Calculated properties

one-shot HSE06 on r2SCAN+rVV10 orbitals and geometries gives a free-standing (001) film of 6 cation layers cut from polar orthorhombic (Pca21) HfO2 (polar axis c, 1×2 cell, with 2 × (OH⁻ added on the positive face and H⁺ added on the negative face), doped with 1 Ta for Hf and 1 N for O per 52 Å² cell, dopants in the outermost cation layer at the polarization's negative face) (remark: the same calculation in r2SCAN+rVV10 missed its lab check; includes a lasting rearrangement of the host) a segregation energy from the film's middle (negative if favorable) of -1.239 eV per Ta.

harmonic transition-state theory on optB88-vdW//rev-vdW-DF2 predicts that the decomposition of surface-bound MoOCl4 to surface-bound MoCl4 and O on Mo(110) with 7.1 coadsorbed CH3 per nm² (surface cell area 1.12 nm²) (remark: the same calculation in rev-vdW-DF2 missed its lab check on clean surfaces' barriers; the layer rearranges into a higher form than its reference, and a lower one may exist; the barrier may be too high, as the path starts above the reactants' lowest state; may be too fast, as any rise to the separated fragments isn't counted) has a log10(kf/s⁻¹) at 200 °C of 3.7, a log10(kf/s⁻¹) at 300 °C of 5.3 and a log10(kf/s⁻¹) at 400 °C of 6.4.

DFT-r2SCAN gives interstitial B at the metastable form of the coincidence interface of RuAl(110) with O-terminated α-quartz SiO2(0001) (1 solute per 1.26 nm², 10:6 surface unit cell match, twist angle 0°, SiO2 strain 1.1% and -1%) (remark: not checked against measurements; an idealized interface, with no sites tried inside the SiO2; the partner has distorted; the clean interface may be only metastable; may not be fully relaxed; the host has moments that may be an artifact; the interface was relaxed in a higher electronic state) an energy of the solute at its most stable segregation site minus that at an interstitial site in bulk RuAl of -1.59 eV.

ωB97M(2)//PBE0-D3(BJ) predicts that the gas-phase reaction WHCl4 → WCl3 + HCl (remark: not checked against measurements) has a ΔrH(298 K) of 131.9 kJ mol⁻¹.

DFT (LDA) gives wurtzite-type AlN doped with titanium on 2.08% of the cation sites and carbon on 2.08% of the anion sites (no applied stress, one SQS realization with cell contents Al47TiCN47, uniformly poled (one domain)) (remark: not checked against measurements) an elastic stiffness C11 of 391 GPa, an elastic stiffness C12 of 145 GPa, an elastic stiffness C13 of 114 GPa, an elastic stiffness C33 of 359 GPa and an elastic stiffness C44 of 114 GPa.

DFT-r2SCAN predicts that an O atom (bonded to 2 In and 1 Ga; 2.56 Å from the defect) at an O vacancy (charge +2; the missing O was bonded to 2 In and 2 Ga; nearest metals Ga at 2.3 Å, In at 2.3 Å, Ga at 2.6 Å, In at 2.6 Å and In at 3.4 Å) in amorphous In-Ga-Zn oxide (In:Ga:Zn = 4:2:3) (remark: not checked against measurements; a learned potential made the glass; without the cell's charged background, about 0.2 eV higher per unit of positive charge; with the core hole its sign may differ) has an initial-state O 1s core-level binding energy shift relative to the O average in the defect-free film of 0.54 eV and a defect-induced initial-state shift in the O 1s binding energy of the same atom of 0.40 eV.

DFT-r2SCAN gives Ga-site Rh (RhGa) in InGaZnO4 (IGZO) (P2/m, No. 10) (no cation disorder, net spin moment per supercell 0 μB in charge state +2 and 1 μB in charge state +1) (remark: a lower electronic state was found; one charge would lose its carrier to a band; such barriers missed their lab check, and real ones can be far lower) an activation barrier for capture of an electron at charge +2, Marcus model of 0.32 eV, a classical thermal barrier for hole capture from the 1D configuration-coordinate model, starting charge state +1 of 0.22 eV and a Marcus barrier height for hole trapping at the defect with charge +1 of 0.22 eV.

r2SCAN+rVV10 gives layered hexagonal (held flat) ZnO with Li on 16.7% of the cation sites and B on 16.7% of the cation sites (stress-free, one quasi-random Zn32Li8B8O48 cell) (remark: not checked against measurements) an energy relative to the wurtzite-type (B4) structure of 133.9 meV per formula unit.

harmonic transition-state theory on RPBE//rev-vdW-DF2 gives the bond scission of adsorbed NHNH that gives NHN* and H* on iridium (111) a log10(kf/s⁻¹) at 200 °C of 5.2, a log10(kf/s⁻¹) at 300 °C of 6.6, a log10(kf/s⁻¹) at 400 °C of 7.5, a common logarithm of the rate constant of the back reaction in s⁻¹ per site, at 300 °C and unit coverages of 4.3 and a log10 of the fraction of gas-phase collisions with the surface that lead to reaction at 300 °C of -0.3.

PBE0-D3(BJ) predicts that the gas-phase reaction TiCl4(AsH3) → TiCl4 + AsH3 (remark: not checked against measurements) has a bond strength as the dissociation enthalpy at T = 298 K of 11.1 kJ mol⁻¹ and a ΔrS(298 K, 1 bar) of 133 J/(mol K).

HSE06-D3(BJ)//r2SCAN+rVV10 gives the reaction HfCl3* + F* + SiCl4(g) → HfCl4* + SiFCl3(g) at a top Hf atom (originally bonded to 6 F) on HfF4(100) (1.52 nm² cell) (remark: not checked against measurements; a state may be metastable) a reaction energy of ligand uptake of 0.26 eV.

binary-encounter-Bethe (BEB) theory on Hartree-Fock orbitals with an ωB97M-V threshold predicts that gaseous ZnMe(NCO) (name: (isocyanato)(methyl)zinc) (remark: not checked against measurements) has a kiz (Maxwellian, Te = 2 eV) of 1.8e-16 m³/s, a kiz (Maxwellian, Te = 3 eV) of 1.6e-15 m³/s, a kiz (Maxwellian, Te = 5 eV) of 1.1e-14 m³/s and a kiz (Maxwellian, Te = 10 eV) of 6e-14 m³/s.